compound, symmetry, system, theory, remark, "binding energy of interstitial B to the vacancy (positive if they attract, without zero-point energy) [eV]", "binding energy of interstitial B to the vacancy (positive if they attract, with zero-point energy from r2SCAN) [eV]"
ScAl, Pm-3m, "boron trapped by the aluminum vacancy, B coordinated by 8 Sc and 6 Al", r2SCAN+rVV10 on rescaled r2SCAN geometries, not checked against measurements, 0.77, 0.84